PET-OMat, Reuss's bound at 300 K (on a structure that the potential relaxed and DFT didn't) predicts that MgNiF4 in Cmmm, no. 65 has a bulk modulus in the Reuss approximation at 300 K computed with a machine-learned force field of 92 GPa.
PET-OMat, Reuss's bound at 300 K (on a structure that the potential relaxed and DFT didn't) predicts that CaIrSi3 in I4mm has a bulk modulus in the Reuss approximation at 300 K computed with a machine-learned force field of 109 GPa.
a learned potential, Reuss's bound at 300 K, on a structure that the potential relaxed and DFT didn't predicts that HoPd4Ge3 in P4/mmm, no. 123 has a bulk modulus in the Reuss approximation at 300 K computed with a machine-learned force field of 130.2 GPa.